Simulation summary

[PET-OMat-S (machine-learned potential)] Hf5Ga2C3 (C2/m), B substituting for C (site 2 of 2), 1 in 9: substitution energy = 1.15 eV
[HSE] Ru₅Pt₄ (I4/mmm, No. 139): density of states within about 0.2 eV of the Fermi level = 0.590 states/eV per atom
[Stillinger-Weber (force field)] CdHg₂Zn₂Se₅ (I4̄m2, No. 119): volume = 25.8 Å³ per atom
[r²SCAN] Si₅C₃ (P3m1, No. 156), neutral Si_C (site 2 of 3), 32-atom cell, Si-rich: formation energy = 2.33 eV
[r²SCAN] Rh₂PdSn (I4/mmm, No. 139), neutral V_Rh, 32-atom cell: mean outward shift of the defect site's first shell of neighbours = -0.039 Å, largest shift of a host atom = 0.128 Å
[GGA-PBEsol] SrAl₂H₂(112̄0) surface (P3̄m1, No. 164), 13.5 Å film: work function = 3.79 eV
[GGA-PBEsol] Mn₂Fe₃Co₂(110) surface (C2/m, No. 12), 3.8 Å film: surface energy = 2.88 J/m²
[HSE] Ba₃WO₆ (tribarium tungstate) (R3̄, No. 148): calculated band gap = 4.43 eV
[r²SCAN] CaPdAg (Imma, No. 74): volume = 20.1 Å³ per atom
[HSE] MoGeSi (P4/nmm), (101) surface, 12.4 Å film: density of states within about 0.2 eV of the Fermi level = 0.272 states/eV per atom
[r²SCAN] Pd₃B (P6₃22, No. 182): density of states within about 0.4 eV of the Fermi level = 0.348 states/eV per atom, shear modulus (Hill average) = 47.20 GPa, Young's modulus (Hill average) = 130.5 GPa, elastic constant C11 = 248.1 GPa, elastic constant C12 = 164.9 GPa, elastic constant C13 = 154.1 GPa
[r²SCAN] Hf5Se4 (I4/m), (110) surface, 21.9 Å film: mean distance to the nearest neighbour = 2.745 Å, distance between the film's outermost nuclei = 19.49 Å, shortest distance between two atoms = 2.695 Å
[r²SCAN] Au₃Sn₂Sb, (110) film, about 13 Å thick (on the ordered crystal's own axes) (remark: doubtful): density of states within about 0.2 eV of the Fermi level = 0.420 states/eV per atom
[GGA-PBEsol] MgTi₄N₅(001) surface (Immm, No. 71), 22.4 Å film: surface energy = 3.17 J/m²
[GGA-PBEsol] Pd2InSb (P21/c): volume = 19.0 Å³ per atom
[PET-OMat-S (machine-learned potential)] BaYCo₄P₄(101) surface (P4/mmm, No. 123), 10.6 Å film: surface energy = 0.99 J/m²